compound & case & theory & remark & result \\
\hline
In-substituted wurtzite AlN (33.3% cation-site substitution) & stress-free, Al$_{32}$In$_{16}$N$_{48}$ SQS supercell, one configuration, monodomain & LDA & not checked against measurements & 33 component of the piezoelectric stress tensor e 1.35 C/m²; 31 component of the piezoelectric stress tensor e -0.63 C/m²; 15 component of the piezoelectric stress tensor e -0.42 C/m²; e31,f piezoelectric coefficient of a substrate-clamped film -1.07 C/m² \\
polar orthorhombic (Pca21) ZrO2 with Gd on 12.5% of the cation sites and F on 6.25% of the anion sites & stress-free, one quasi-random Zr28Gd4O60F4 cell, single domain, axis 1 the long one and 3 along the polarization as counted from fluorite & HSE06 & not checked against measurements & 33 component of the piezoelectric stress tensor e -1.19 C/m²; 31 component of the piezoelectric stress tensor e -1.76 C/m²; 32 component of the piezoelectric stress tensor e -1.42 C/m²; 15 component of the piezoelectric stress tensor e -0.28 C/m²; 24 component of the piezoelectric stress tensor e 0.57 C/m² \\
Pca2_1 Hf$_{0.5}$Zr$_{0.5}$O$_{2}$:Sn with 6.25% Sn on the cation sublattice and 3.12% uncompensated O vacancies on the O sublattice & σ = 0, Hf$_{15}$Zr$_{15}$Sn$_{2}$O$_{62}$ SQS (one configuration), monodomain, direction 1 = longest axis, direction 3 = +P defined from the fluorite structure & HSE06 & not checked against measurements & 33 component of the piezoelectric stress tensor e -1.11 C/m²; 31 component of the piezoelectric stress tensor e -1.97 C/m²; 32 component of the piezoelectric stress tensor e -1.66 C/m²; 15 component of the piezoelectric stress tensor e -0.42 C/m²; 24 component of the piezoelectric stress tensor e 0.53 C/m² \\
Be-substituted wurtzite ZnO (25% cation-site substitution) & (0001) film, biaxial strain ε = -2%, one Zn$_{36}$Be$_{12}$O$_{48}$ quasirandom cell, no domain walls & PBEsol & not checked against measurements; linear only in small strains & 33 component of the piezoelectric stress tensor e 0.66 C/m²; 31 component of the piezoelectric stress tensor e -0.78 C/m²; 15 component of the piezoelectric stress tensor e -0.53 C/m²; e31,f piezoelectric coefficient of a substrate-clamped film -1.06 C/m² \\
O-doped wurtzite AlN with O on 12.5% of anion sites and charge-compensating vacancies on 4.17% of cation sites & no applied stress or strain, Al$_{46}$N$_{42}$O$_{6}$ cell, mono-domain & HSE06 & not checked against measurements & 33 component of the piezoelectric stress tensor e 1.46 C/m²; 31 component of the piezoelectric stress tensor e -0.74 C/m²; 15 component of the piezoelectric stress tensor e -0.32 C/m²; e31,f piezoelectric coefficient of a substrate-clamped film -1.18 C/m² \\
polar orthorhombic (Pca21) ZrO2 with Y on 12.5% of the cation sites and compensating vacancies on 3.12% of the O sites, with the dopants filling adjacent cation planes in turn, normal to the polar phase's a axis & stress-free, Zr28Y4O62 cell, single domain, axis 1 the long one and 3 along the polarization as counted from fluorite & r2SCAN & not checked against measurements; the polar phase is strongly distorted & 33 component of the piezoelectric stress tensor e -0.65 C/m²; 31 component of the piezoelectric stress tensor e -0.25 C/m²; 32 component of the piezoelectric stress tensor e -1.01 C/m²; 15 component of the piezoelectric stress tensor e 0.14 C/m²; 24 component of the piezoelectric stress tensor e 1.38 C/m² \\
polar orthorhombic (Pca21) ZrO$_{2}$ with 12.5% Ge on the cation sites, the dopants clustered on neighbouring sites & mechanically free, Zr$_{28}$Ge$_{4}$O$_{64}$ cell, monodomain, long axis as 1, polarization as 3, sign of P taken from the fluorite reference & r2SCAN & not checked against measurements & 33 component of the piezoelectric stress tensor e -1.87 C/m²; 31 component of the piezoelectric stress tensor e -2.12 C/m²; 32 component of the piezoelectric stress tensor e -1.76 C/m²; 15 component of the piezoelectric stress tensor e -0.43 C/m²; 24 component of the piezoelectric stress tensor e 0.65 C/m² \\
Sr-substituted wurtzite Zn$_{0.67}$Mg$_{0.33}$O (8.33% cation-site substitution) & stress-free, Zn$_{28}$Mg$_{16}$Sr$_{4}$O$_{48}$ SQS supercell, one configuration, monodomain & r2SCAN & not checked against measurements & 33 component of the piezoelectric stress tensor e 1.50 C/m²; 31 component of the piezoelectric stress tensor e -0.57 C/m²; 15 component of the piezoelectric stress tensor e -0.49 C/m²; e31,f piezoelectric coefficient of a substrate-clamped film -1.43 C/m² \\